| compound | case | functional | remark | result |
|---|---|---|---|---|
| bare C54-TiSi2(001) | H2 adsorbed on a full inhibitor layer of pyridine (bound by pyridine → C5H4N* + H*; 3.8 per nm²), 1.57 nm² cell, gas at 10 Pa | transition-state theory on r2SCAN+rVV10 | this method missed its lab check on layers' densities and losses; may be too slow, as its settled product isn't used; the slab has a lower form | log10 of the equilibrium fractional coverage by the intact molecule, ignoring reactions (250 °C) -9.8 |
| clean TiN(100) | tricarbonyl(1,3-cyclohexadiene)ruthenium adsorbed on a full inhibitor layer of aniline (bound by aniline → C6H6N* + ½ H2; 4.5 per nm²), less one molecule per cell,, surface cell area 1.78 nm², p = 10 Pa | transition-state theory on optB88-vdW//r2SCAN+rVV10 | not checked against measurements; with estimated vibrations | log10 of the equilibrium fractional coverage by the intact molecule, ignoring reactions (250 °C) -7.7 |
| bare NiSi(010), in the setting Pnma, whose b is the shortest axis | tricarbonyl(2,3-dimethylbutadiene)ruthenium adsorbed, 1.13 nm² cell, gas at 10 Pa | transition-state theory on rev-vdW-DF2//r2SCAN+rVV10 | not checked against measurements; a lower, reacted state exists; includes a rearrangement of the surface; the slab has a lower form | log10 of the equilibrium fractional coverage by the intact molecule, ignoring reactions (250 °C) -0.9 |
| OH-terminated wz-CoO(0001), 5.7 bridge-bonded OH per nm², a model for cobalt's native oxide | HfCl4 adsorbed on a full inhibitor layer of butylphosphonic acid (bound by BuPO3H2 → PC4H10O3* + H*; 2.8 per nm²), surface cell area 1.40 nm², p = 10 Pa | transition-state theory on r2SCAN+rVV10 | not checked against measurements; it binds more strongly between the inhibitors; with estimated vibrations | log10 of the equilibrium fractional coverage by the intact molecule, ignoring reactions (250 °C) -0.2 |
| amorphous SiO2 surface with an OH density of 4.1 nm⁻² | MoCl5 adsorbed on a full inhibitor layer of octylphosphonic acid (bound by OctPO3H2 + OH* → PC8H18O3* + H2O; 4.1 per nm²), surface cell area 1.45 nm², p = 10 Pa | transition-state theory on optB88-vdW//r2SCAN+rVV10 | not checked against measurements; one patch of a glass that a learned potential made; the slab has a lower form; with estimated vibrations | log10 of the equilibrium fractional coverage by the intact molecule, ignoring reactions (400 °C) -8.0 |
| Ru(0001) surface covered by disordered RuO2 with 3.8 OH/nm² (Ru native-oxide model) | (cyclopentadienyl)trimethoxohafnium adsorbed, surface cell area 1.57 nm², p = 10 Pa | transition-state theory on rev-vdW-DF2//r2SCAN+rVV10 | not checked against measurements; includes a change of the surface's moments; includes a rearrangement of the surface; its electronic state is in doubt; one patch of a glass that a learned potential made | log10 of the equilibrium fractional coverage by the intact molecule, ignoring reactions (250 °C) -1.0 |
| β-Si3N4(0001) with 6.0 OH and 6.0 NH per nm² | (benzene)(1,3-cyclohexadiene)ruthenium adsorbed, 1.50 nm² cell, gas at 10 Pa | transition-state theory on HSE06-D3(BJ)//r2SCAN+rVV10 | not checked against measurements; the slab has a lower form | log10 of the equilibrium fractional coverage by the intact molecule, ignoring reactions (250 °C) -7.5 |
| bare (110) face of tungsten | tricarbonyl(cycloheptatriene)molybdenum adsorbed on a full inhibitor layer of ethanol (bound by EtOH → C2H5O* + ½ H2; 6.7 per nm²), less one molecule per cell,, surface cell area 1.48 nm², p = 10 Pa | transition-state theory on rev-vdW-DF2//r2SCAN+rVV10 | not checked against measurements; it binds more strongly between the inhibitors; rates may be too high at low temperature; the reference layer relaxed to a lower form; with estimated vibrations | log10 of the equilibrium fractional coverage by the intact molecule, ignoring reactions (250 °C) -11.7 |
| bare Cu(111) | dicarbonyl(cyclopentadienyl)(ethyl)ruthenium adsorbed on a full inhibitor layer of aniline (bound by aniline → C6H6N* + ½ H2; 5.4 per nm²), 1.48 nm² cell, gas at 10 Pa | transition-state theory on optB88-vdW//r2SCAN+rVV10 | not checked against measurements; with estimated vibrations | log10 of the equilibrium fractional coverage by the intact molecule, ignoring reactions (250 °C) -8.8 |
| Si(100)-(2×1) surface with one NH2 and one H per dimer and all NH2 groups aligned on one side of the row | MoCl5 adsorbed, surface cell area 1.18 nm², p = 10 Pa | transition-state theory on rev-vdW-DF2//r2SCAN+rVV10 | not checked against measurements; includes a rearrangement of the surface; the adsorbed molecule has a nearly broken bond | log10 of the equilibrium fractional coverage by the intact molecule, ignoring reactions (250 °C) 0.0 |
| amorphous HfO2 with 6.7 OH per nm² | ZrCl4 adsorbed on a full inhibitor layer of (dimethylamino)trimethylsilane (bound by SiMe3(NMe2) + H* → SiC3H9* + C2H7N; 2.5 per nm²), 1.19 nm² cell, gas at 10 Pa | transition-state theory on rev-vdW-DF2//r2SCAN+rVV10 | not checked against measurements; one patch of a glass that a learned potential made; with estimated vibrations | log10 of the equilibrium fractional coverage by the intact molecule, ignoring reactions (250 °C) -7.4 |
| bare Ru(0001) | triethylaluminium adsorbed on a full inhibitor layer of butanethiol (bound by BuSH → C4H9S* + ½ H2; 5.7 per nm²), 1.57 nm² cell, gas at 10 Pa | transition-state theory on optB88-vdW//r2SCAN+rVV10 | not checked against measurements; with estimated vibrations | log10 of the equilibrium fractional coverage by the intact molecule, ignoring reactions (250 °C) -7.5 |
| θ-phase TaN(0001) capped by one monolayer of NH in the next N positions | MoF6 adsorbed, surface cell area 0.89 nm², p = 10 Pa | transition-state theory on rev-vdW-DF2//r2SCAN+rVV10 | not checked against measurements; includes a rearrangement of the surface; its electronic state is in doubt | log10 of the equilibrium fractional coverage by the intact molecule, ignoring reactions (250 °C) -4.0 |
| Ge(100)-(2×1), with one H on each dimer atom | B2H6 adsorbed, 1.28 nm² cell, gas at 10 Pa | transition-state theory on r2SCAN+rVV10 | not checked against measurements | log10 of the equilibrium fractional coverage by the intact molecule, ignoring reactions (250 °C) -8.8 |
| hydroxylated monoclinic ZrO2(-111), with 4.5 bridging OH per nm² | MoCl5 adsorbed on a full inhibitor layer of ethanol (bound by EtOH + OH* → C2H5O* + H2O; 4.5 per nm²), less one molecule per cell,, 1.33 nm² cell, gas at 10 Pa | transition-state theory on optB88-vdW//r2SCAN+rVV10 | not checked against measurements; with estimated vibrations | log10 of the equilibrium fractional coverage by the intact molecule, ignoring reactions (400 °C) -1.4 |
| bare (0001) face of cobalt | bis(tert-butylimido)bis(dimethylamido)molybdenum adsorbed, surface cell area 1.47 nm², p = 10 Pa | transition-state theory on rev-vdW-DF2//r2SCAN+rVV10 | this method missed its lab check on desorption | log10 of the equilibrium fractional coverage by the intact molecule, ignoring reactions (250 °C) 0.0 |
| a-Ta2O5 with 4.7 OH nm⁻², bearing O-Ru(C5H5)* from O-H* + RuCp2 → O-Ru(C5H5)* + CpH | H2 adsorbed, surface cell area 1.27 nm², p = 10 Pa | transition-state theory on rev-vdW-DF2//r2SCAN+rVV10 | not checked against measurements; a bond of the adsorbed molecule is much longer than in the gas; one patch of a glass that a learned potential made; the reference surface relaxed to a lower form; the slab has a lower form | log10 of the equilibrium fractional coverage by the intact molecule, ignoring reactions (250 °C) -7.5 |
| native oxide of tungsten, modeled as amorphous WO3 with 4.1 OH per nm² | tetrakis(dimethylamido)hafnium adsorbed on a full inhibitor layer of 3-hexyne (bound by hexyne + H* → C6H11*; 2.7 per nm²), less one molecule per cell,, surface cell area 1.46 nm², p = 10 Pa | transition-state theory on HSE06-D3(BJ)//r2SCAN+rVV10 | not checked against measurements; one patch of a glass that a learned potential made; with estimated vibrations | log10 of the equilibrium fractional coverage by the intact molecule, ignoring reactions (250 °C) -5.9 |
| bare Ta(110) | HfCl4 adsorbed on a full inhibitor layer of aniline (bound by aniline → C6H6N* + ½ H2; 2.4 per nm²), 1.23 nm² cell, gas at 10 Pa | transition-state theory on rev-vdW-DF2//r2SCAN+rVV10 | not checked against measurements; with estimated vibrations | log10 of the equilibrium fractional coverage by the intact molecule, ignoring reactions (250 °C) -7.0 |
| amorphous Al2O3 with 7.2 OH per nm², carrying the product of O-H* + MoO2Br2 → O-MoO2Br* + HBr | H2 adsorbed, 1.11 nm² cell, gas at 10 Pa | transition-state theory on r2SCAN+rVV10 | not checked against measurements; one patch of a glass that a learned potential made; the slab has a lower form | log10 of the equilibrium fractional coverage by the intact molecule, ignoring reactions (250 °C) -7.7 |
| hydroxylated (0001) face of hexagonal La2O3 at an areal OH density of 10.0 nm⁻² | tricarbonyl(2,3-dimethylbutadiene)ruthenium adsorbed, surface cell area 1.20 nm², p = 10 Pa | transition-state theory on optB88-vdW//r2SCAN+rVV10 | not checked against measurements; the slab has a lower form; the surface has many forms, and lower ones may exist | log10 of the equilibrium fractional coverage by the intact molecule, ignoring reactions (250 °C) -6.2 |
| rutile SnO2(110) with 4.7 nm⁻² terminal OH and 4.7 nm⁻² bridging OH | HfCl4 adsorbed, surface cell area 1.29 nm², p = 10 Pa | transition-state theory on rev-vdW-DF2//r2SCAN+rVV10 | not checked against measurements; sensitive to the slab's thickness | log10 of the equilibrium fractional coverage by the intact molecule, ignoring reactions (250 °C) -0.2 |
| amorphous MoO3 with 4.1 OH/nm² (model of the native oxide on Mo) | bis(ethylcyclopentadienyl)ruthenium adsorbed on a full inhibitor layer of aniline (bound by aniline + OH* → C6H6N* + H2O; 2.7 per nm²), less one molecule per cell,, surface cell area 1.46 nm², p = 10 Pa | transition-state theory on r2SCAN+rVV10 | not checked against measurements; one patch of a glass that a learned potential made; with estimated vibrations | log10 of the equilibrium fractional coverage by the intact molecule, ignoring reactions (250 °C) -5.9 |
| bare (110) face of molybdenum | Mo(CO)6 adsorbed on a full inhibitor layer of hexafluoroacetylacetone (enol) (bound by Hhfac → C5HO2F6* + ½ H2; 2.6 per nm²), less one molecule per cell,, surface cell area 1.54 nm², p = 10 Pa | transition-state theory on optB88-vdW//r2SCAN+rVV10 | not checked against measurements; with estimated vibrations | log10 of the equilibrium fractional coverage by the intact molecule, ignoring reactions (250 °C) -5.6 |
| fully OH-covered 4H-SiC(0001) with one OH on each top Si site | bis(ethylbenzene)molybdenum adsorbed, surface cell area 0.98 nm², p = 10 Pa | transition-state theory on optB88-vdW//r2SCAN+rVV10 | not checked against measurements; an electron probably moves on adsorption; on the hexagonally stacked one of this polytype's two terraces | log10 of the equilibrium fractional coverage by the intact molecule, ignoring reactions (250 °C) -4.0 |